DFT results

Formula, Symmetry, System, Theory, Remark, Result
(010) Ba2Au2Sn surface, "Immm, no. 71", 6.4 Å film, BEEF-vdW, doubtful: it includes the strain energy of another functional's geometry, E_surf 0.36 J/m²
PdAgS4, P2/c, "(010) surface, 3.9 Å film", vdW-DF-cx, -, vacuum work function 5.23 eV
(10-10) Sc2HfZn6 surface, "P6/mmm, no. 191", 19.3 Å film, DFT (PBEsol), -, DOS near EF (about ±0.2 eV) 0.775 states/eV per atom
Co2Ni8Zn, C2/m, -, PBEsol+DMFT, -, calculated VBM–CBM gap 0.00 eV
Rh3Co7, "Amm2, no. 38", -, r2SCAN meta-GGA, -, magnetic moment per atom 1.54 μB/atom
Ti5Ge3, "P63/mcm, no. 193", "Lu_Ti (15-fold site), 1 in 20", DFT (PBEsol), -, DOS near EF (about ±0.4 eV) 0.724 states/eV per atom
Ti3Ta3C4Si2, "P-3m1, no. 164", "C_i^{×}, 48-atom cell", r²SCAN-L, -, DOS near EF (about ±0.4 eV) 0.334 states/eV per atom
CaPdAu, C2/m, "Cu substituting for Au, 1 in 12", DFT (PBEsol), -, ΔE_sub 0.62 eV
HfTiIrAl8, "I4/mmm, no. 139", -, PBEsol+D3(BJ)-ATM, -, DOS near EF (about ±0.4 eV) 0.416 states/eV per atom; ΔE_mix vs. P4/mmm Hf2IrAl8 and P4/mmm Ti2IrAl8 4.946 meV atom⁻¹
Ni2CuAl4, C2/m, "Fe substituting for Ni (site 2 of 2), 25% Fe", DFT (PBEsol), -, DOS near EF (about ±0.4 eV) 0.355 states/eV per atom
Nb, -, "film with its surfaces parallel to the (001) planes, about 14 Å thick, with Ta for the outermost Nb", DFT (PBEsol), -, DOS near EF (about ±0.2 eV) 1.126 states/eV per atom
L12 AuCu3, Pm-3m, "Ga substituting for Cu, 1 in 24", r²SCAN+rVV10+SOC, doubtful, DOS near EF (about ±0.4 eV) 0.291 states/eV per atom
Ti3TaRu2, P4/mmm, "Mo substituting for Ta, 1 in 4", OFR2, doubtful: it includes the strain energy of another functional's geometry, ΔE_sub 0.05 eV
ordered VMn2Ge0.5Si0.5, "P4/mmm, no. 123", "v_V^{×} (site 1 of 2), 32-atom cell", GAM, doubtful, DOS near EF (about ±0.4 eV) 0.658 states/eV per atom; electron spin polarization in an energy window around EF -39.90 %; net spin magnetisation per cell 13.04 Bohr magnetons; largest local magnetic moment (spin contribution) 2.003 Bohr magnetons
InGa3Al8As12, Cm, -, r2SCAN meta-GGA, -, hole conductivity effective mass (directional harmonic mean) 0.222 m_e; ΔE_mix vs. Imm2 InAl2As3 and Imm2 GaAl2As3 2.387 meV atom⁻¹
(100) TaVMo surface, "P4/nmm, no. 129", 6.2 Å film, r2SCAN meta-GGA, -, nearest-neighbor distance averaged over all atoms 2.511 Å; height difference between the highest and lowest nuclei in the film 4.522 Å; minimum nearest-neighbour distance 2.323 Å